formula	space group	system	theory	result
SnCO₄	No. 82	(001) plane strained biaxially by +1.2%	DFT (PBE)	wavenumber of the lowest-lying optical phonon at the Brillouin zone centre (negative if imaginary) 151.0 cm-1; average electronic part of the relative permittivity 3.450; static refractive index n(0) averaged over directions 1.857; signed birefringence (n_ε − n_ω) -0.005
LiCuS	F-43m	-	r²SCAN+D3(BJ)	wavenumber of the lowest-lying optical phonon at the Brillouin zone centre (negative if imaginary) 168.0 cm-1; average electronic part of the relative permittivity 6.473
MgIr₄O₈	No. 160	-	MACE-MPA-0 (machine-learned potential)	wavenumber of the lowest-lying optical phonon at the Brillouin zone centre (negative if imaginary) 18.56 cm-1
LaAu₂	No. 191	-	CHGNet 0.3.0 (machine-learned potential)	wavenumber of the lowest-lying optical phonon at the Brillouin zone centre (negative if imaginary) 13.46 cm-1
Sn₂CGe	No. 160	-	PET-MAD-S 1.6 (machine-learned potential)	wavenumber of the lowest-lying optical phonon at the Brillouin zone centre (negative if imaginary) 62.42 cm-1
Al₄PAs₂Sb	No. 6	(010) plane strained biaxially by -0.75%	PET-OMAD-S (machine-learned potential)	wavenumber of the lowest-lying optical phonon at the Brillouin zone centre (negative if imaginary) 52.84 cm-1
LuBiAl₂O₆	No. 123	-	DFT (PBE)	wavenumber of the lowest-lying optical phonon at the Brillouin zone centre (negative if imaginary) -252.7 cm-1
BaNbPO₂	No. 123	-	MACE-MPA-0 (machine-learned potential)	wavenumber of the lowest-lying optical phonon at the Brillouin zone centre (negative if imaginary) -276.8 cm-1
ScFePd	No. 74	-	MACE-MPA-0 (machine-learned potential)	wavenumber of the lowest-lying optical phonon at the Brillouin zone centre (negative if imaginary) 40.39 cm-1
Si₂CGe	No. 25	-	DFT-LDA	wavenumber of the lowest-lying optical phonon at the Brillouin zone centre (negative if imaginary) 163.8 cm-1
SnZnO₂	No. 129	-	DFT-LDA	wavenumber of the lowest-lying optical phonon at the Brillouin zone centre (negative if imaginary) -37.39 cm-1
ordered Ga₀.₂₅Al₀.₇₅N	No. 156	under uniaxial strain of +1.6% in the [0001] direction, other dimensions fixed	DFT (PBEsol)	wavenumber of the lowest-lying optical phonon at the Brillouin zone centre (negative if imaginary) 129.3 cm-1; average electronic part of the relative permittivity 4.887; static refractive index n(0) averaged over directions 2.211; signed birefringence (n_ε − n_ω) 0.053
CuAu-I ordered In₀.₅Ga₀.₅As	-	-	DFT (PBEsol)	wavenumber of the lowest-lying optical phonon at the Brillouin zone centre (negative if imaginary) 57.73 cm-1
ScTaO4	Pc	at 12 GPa	DFT (PBEsol)	wavenumber of the lowest-lying optical phonon at the Brillouin zone centre (negative if imaginary) 142.3 cm-1; average electronic part of the relative permittivity 5.720; static refractive index n(0) averaged over directions 2.392
FeAl	Pm-3m	+2.4% biaxial strain in the (001) plane	MEAM (force field)	wavenumber of the lowest-lying optical phonon at the Brillouin zone centre (negative if imaginary) 231.4 cm-1
Pt2Au2CdGe	P-6m2	-	MACE-MPA-0 (machine-learned potential)	wavenumber of the lowest-lying optical phonon at the Brillouin zone centre (negative if imaginary) -67.99 cm-1
InAl3O6	R3	-	MACE-MPA-0 (machine-learned potential)	wavenumber of the lowest-lying optical phonon at the Brillouin zone centre (negative if imaginary) 167.8 cm-1
In₄GaBN₆	No. 8	-	GFN1-xTB (tight binding)	wavenumber of the lowest-lying optical phonon at the Brillouin zone centre (negative if imaginary) 83.78 cm-1
tetragonal WO₃	No. 130	-	r2SCAN meta-GGA	wavenumber of the lowest-lying optical phonon at the Brillouin zone centre (negative if imaginary) -111.0 cm-1
cubic BaSnO₃	No. 221	(110) plane strained biaxially by +2.4%	PET-OMAD-S (machine-learned potential)	wavenumber of the lowest-lying optical phonon at the Brillouin zone centre (negative if imaginary) 88.34 cm-1
A15 Mo3Os	Pm-3n	-	DFT (PBEsol)	wavenumber of the lowest-lying optical phonon at the Brillouin zone centre (negative if imaginary) 92.11 cm-1
PdCoSn₂	No. 58	-	MACE-MPA-0 (machine-learned potential)	wavenumber of the lowest-lying optical phonon at the Brillouin zone centre (negative if imaginary) 33.19 cm-1
Li₄PbN₂	No. 141	-	MACE-MPA-0 (machine-learned potential)	wavenumber of the lowest-lying optical phonon at the Brillouin zone centre (negative if imaginary) -81.66 cm-1
half-Heusler MnPdSb	-	-	DFT (PBE)	wavenumber of the lowest-lying optical phonon at the Brillouin zone centre (negative if imaginary) 147.8 cm-1
MoSe₂	-	two-dimensional (2D) nanosheet, in-plane strain: +3%, biaxial	MS2	wavenumber of the lowest-lying optical phonon at the Brillouin zone centre (negative if imaginary) 164.9 cm-1
HgCdSTe	No. 156	under uniaxial strain of +1.5% in the [112̄0] direction, other dimensions fixed	Stillinger-Weber (force field)	wavenumber of the lowest-lying optical phonon at the Brillouin zone centre (negative if imaginary) 59.73 cm-1
InS	-	two-dimensional (2D) nanosheet, in the unit cell of InSe	DFT (PBE)	wavenumber of the lowest-lying optical phonon at the Brillouin zone centre (negative if imaginary) 37.30 cm-1
FePd	No. 166	-	EAM (force field)	wavenumber of the lowest-lying optical phonon at the Brillouin zone centre (negative if imaginary) 106.4 cm-1
BaAu₄P₂	No. 166	-	MACE-MPA-0 (machine-learned potential)	wavenumber of the lowest-lying optical phonon at the Brillouin zone centre (negative if imaginary) -38.47 cm-1
Ge₅Si	No. 156	(112̄0) plane strained biaxially by +1.5%	Tersoff (force field)	wavenumber of the lowest-lying optical phonon at the Brillouin zone centre (negative if imaginary) 93.47 cm-1
half-Heusler NiMnSb	-	-	AM05	wavenumber of the lowest-lying optical phonon at the Brillouin zone centre (negative if imaginary) 186.6 cm-1
Th2Ag	I4/mcm	-	SevenNet-0 (machine-learned potential)	wavenumber of the lowest-lying optical phonon at the Brillouin zone centre (negative if imaginary) 43.46 cm-1